First-principles data

- monoclinic Hg2SiF5 (space group Cm, #8): r2SCAN+rVV10 Hg 5d orbital occupancy per atom 10, occupied Hg 5d band centre relative to E_F -6.17 eV, Si 3p orbital occupancy per atom 0.7, occupied Si 3p band centre relative to E_F -7.32 eV, F 2p orbital occupancy per atom 5.7, occupied F 2p band centre relative to E_F -5.75 eV
- Rb3Mn2Br5Cl2 (space group I4/mmm): r2SCAN+U+rVV10 Rb 4p orbital occupancy per atom 6.0, occupied Rb 4p band centre relative to the VBM -9.44 eV, Mn 3d orbital occupancy per atom 5.2, occupied Mn 3d band centre relative to the VBM -2.87 eV, Br 4p orbital occupancy per atom 5.7, occupied Br 4p band centre relative to the VBM -1.55 eV
- monoclinic CsGaHP3O10 (space group P2/c, #13): r2SCAN meta-GGA Cs 5p orbital occupancy per atom 6.0, occupied Cs 5p band centre relative to the VBM -5.48 eV, Ga 4s orbital occupancy per atom 0.5, occupied Ga 4s band centre relative to the VBM -7.37 eV, Ga 4p orbital occupancy per atom 0.8, occupied Ga 4p band centre relative to the VBM -5.23 eV
- orthorhombic Sc3Co2Ge3 (space group Cmcm, #63): r2SCAN meta-GGA Ge 4p orbital occupancy per atom 3.3, occupied Ge 4p band centre relative to E_F -3.19 eV
- monoclinic C12H14BiBr5N2 (space group P21, #4): r2SCAN+rVV10 Bi 6p orbital occupancy per atom 1.7, occupied Bi 6p band centre relative to the VBM -2.97 eV, C 2p orbital occupancy per atom 2.8, occupied C 2p band centre relative to the VBM -5.59 eV, Br 4p orbital occupancy per atom 5.5, occupied Br 4p band centre relative to the VBM -1.17 eV
- La4Ag2C (space group C2/m): r2SCAN meta-GGA C 2p orbital occupancy per atom 3.1, occupied C 2p band centre relative to E_F -1.75 eV
- hexagonal Y3Ni7B2 (space group P63/mmc, #194): r2SCAN meta-GGA Y 4d orbital occupancy per atom 2.3, occupied Y 4d band centre relative to E_F -2.71 eV, Ni 3d orbital occupancy per atom 8.8, occupied Ni 3d band centre relative to E_F -2.39 eV, B 2p orbital occupancy per atom 2.7, occupied B 2p band centre relative to E_F -4.43 eV
- monoclinic Ce5Nb2O12 (space group C2/m, #12): r2SCAN+U Ce 5d orbital occupancy per atom 1.1, occupied Ce 5d band centre relative to the VBM -4.90 eV, Ce 4f orbital occupancy per atom 1.2, occupied Ce 4f band centre relative to the VBM -0.50 eV, Nb 4d orbital occupancy per atom 2.7, occupied Nb 4d band centre relative to the VBM -5.82 eV